First-principles data

Calculations on one N2 molecule in GeSe<sub>2</sub> in non-crystalline form with rev-vdW-DF2 on r2SCAN+rVV10 geometries (remark: not checked against measurements; a learned potential made the glass; in some cells counted from a lower form of the glass, or the top is approximate, as no saddle converged) yield a median diffusion barrier over 5 cells (highest point on the lowest-barrier path through the glass, relative to the lowest-energy site) of 0.83 eV.